The initial uptake of bis(ethylbenzene)molybdenum after the inhibitor butanethiol (100 Pa; a layer with a one-molecule gap in each cell wherever it stays) on bare TiN(100) versus amorphous SiO2 with 4.1 OH per nm² (precursor at 10 Pa) was studied in transition-state theory on rev-vdW-DF2//r2SCAN+rVV10 (no better than guessing on published processes) (remark: this method missed its lab check on sticking probabilities; first steps on ideal surfaces, not a film's selectivity; one patch of a glass that a learned potential made; the limits are for a further step that takes 1 s or no time; the slab has a lower form; this approach missed its lab check on selectivity; uptake on SiO2 is rough; uptake on TiN(100) is rough), where its lower limit of log10 of the uptake rate on TiN(100) over that on SiO2 at 150 °C equals -34.3, its lower limit of log10 of the uptake rate on TiN(100) over that on SiO2 at 250 °C equals -27.8, its lower limit of log10 of the uptake rate on TiN(100) over that on SiO2 at 350 °C equals -23.3, its upper bound on log10(r_TiN(100)/r_SiO2) at 150 °C equals -32.0, its upper bound on log10(r_TiN(100)/r_SiO2) at 250 °C equals -23.2 and its upper bound on log10(r_TiN(100)/r_SiO2) at 350 °C equals -17.3.